DFT results

DFT (r2SCAN) predicts that ScN (P63mc) (on the lattice of InN) has a frequency of the lowest Γ-point optical mode (negative values denote imaginary frequencies) of 173.7 cm^-1.